## SnGaKS4 (space group I-4)
BEEF-vdW results
me*: 0.53 m_e

## ZnNiLa2O6 (space group R-3)
r2SCAN meta-GGA results
me*: 1.29 m_e

## ZnCdHg4Se2Te4 (space group C2)
r2SCAN+rVV10 results
me*: 0.38 m_e

## SiCl2F3I (space group Cmce), at a pressure of 0.5 GPa
HSE06+D3(BJ) results
me*: 1.39 m_e

## CIn4Cl6O (space group R3m)
rVV10 results
me*: 0.86 m_e

## C10H8Br2Cl2N2Pd (space group P-1), at a pressure of 2 GPa
sX-LDA results
remark: doubtful
me*: 4.76 m_e

## Cd2Pb2SeTe3 (space group Fmm2)
r2SCAN meta-GGA results
me*: 0.28 m_e

## Mn2InYO7 (space group Imma)
r2SCAN meta-GGA results
me*: 1.37 m_e